Calculated properties

LiFeGe2O6 in C2/c, no. 15 by HSE06 hybrid DFT => optical dielectric constant 3.55, refractive index n 1.88, birefringence Δn 0.070, sub-gap reflectivity R 0.094, optical polarizability 12.5 Å³ per formula unit